vdW-DF2 run on BaZnPF (P4/nmm), (100) surface, 8.3 Å film finished: valence band maximum below the vacuum level = 3.74 eV
LDA run on BiSbTe3, v_Te^0 (next to 1 Bi and 2 Sb) in a sheet, 20-atom simulation cell finished: valence band maximum below the vacuum level = 4.90 eV